Computed values

GaAl2PAs2 (P3m1), (11-20) surface, 4.0 Å film by LDA (remark: doubtful: it includes the strain energy of another functional's geometry) → specific surface energy 0.8 J m⁻²
MgZn2Se3 (P3m1) by SevenNet-l3i5 (machine-learned potential) → E_form -0.9 eV atom⁻¹
scheelite-type hafnium germanate, Sb_{Ge} center, 1 out of 4 by SevenNet-l3i5 (machine-learned potential) → ΔE_sub 2.1 eV
Ga2AlP2As (Imm2), (010) surface, 7.8 Å film by PBEsol → mean nearest-neighbor separation 2.354 Å, separation of the film's two opposite outermost atomic planes 6.406 Å, minimum nearest-neighbour distance 2.320 Å
LiGaS2 (lithium thiogallate) (I-42d), (110) surface plane, 10.0 Å thick layer by optB88-vdW → electron affinity (EA) 3.6 eV
BiSb3S2Te4 (Cm), In_{Sb} center (site 3 of 3), 1 out of 9 by PBE+D3(BJ) → lattice parameter a 7.222 Å, length of lattice vector b 4.171 Å, cell parameter along the c axis 19.37 Å, mean dopant–neighbour distance over the 3 closest atoms 2.625 Å, ΔV/V (per-atom volumes) -0.447 %
Ag3InBi2O6 (C2/m) by SevenNet-0 (machine-learned potential) → highest Γ-point phonon frequency of the simulation cell 483.4 1/cm
TiNbSi4 (F222) by PET-OMAD-S (machine-learned potential) → E_form -0.7 eV atom⁻¹